The Co_Ge–Ge_Co double antisite in BaCo$_{2}$Ge$_{2}$ (I4/mmm) (charge: 0) was studied in r2SCAN (remark: ends as another defect, in which an exchanged atom lies far from the site that it was given), where its energy to exchange two nearby atoms equals 2.53 eV. Al and In on each other's sites in InAl7N8 (Cm) (charge: 0) was studied in r2SCAN, where its energy to exchange two nearby atoms equals -0.67 eV. Within r2SCAN, Al and Te on each other's sites in Sc5Al2Te2 (Cmce) (charge: 0) is found to have an energy to exchange two nearby atoms of 1.24 eV. Within r2SCAN, the Si_Ti–Ti_Si double antisite in BaTiSi$_{3}$O$_{9}$ (P$\bar{6}$c2) (charge: 0) is found to have an energy to exchange two nearby atoms of 1.42 eV. Within r2SCAN+rVV10, Si and Te on each other's sites in 1T-SiTe2 (P-3m1) (charge: 0) (remark: ends as another defect, in which an exchanged atom lies far from the site that it was given) is found to have an energy to exchange two nearby atoms of 1.63 eV. Within r2SCAN, the La_Ta–Ta_La double antisite in weberite-type La$_{3}$TaO$_{7}$ (charge: 0) is found to have an energy to exchange two nearby atoms of 2.30 eV. Ga and Ge on each other's sites in Sc3MnGa3Ge2 (P-62m) (charge: 0) was studied in r2SCAN, where its energy to exchange two nearby atoms equals 0.45 eV. Within r2SCAN, the Cu_Y–Y_Cu double antisite in YCu$_{2}$O$_{4}$ (C2/c) (charge: 0) is found to have an energy to exchange two nearby atoms of 3.36 eV.